Within r2SCAN meta-GGA, an In atom (bonded to 5 O; to 6 O without the defect; 2.23 Å from the defect) at an O vacancy (charge +2; the missing O was bonded to 2 In and 1 Zn; nearest metals In at 2.2 Å, Ga at 2.4 Å, Zn at 2.7 Å, Ga at 3.0 Å and In at 3.0 Å) in a-InGaZnO4 (remark: not checked against measurements; a learned potential made the glass; without the cell's charged background, about 0.2 eV higher per unit of positive charge; with the core hole its sign may differ) is found to have an In 1s binding energy shift in the initial-state approximation, relative to the In mean in the pristine film of -0.06 eV and an initial-state contribution to the In 1s binding energy shift, referenced to the same atom with no defect present of -0.08 eV.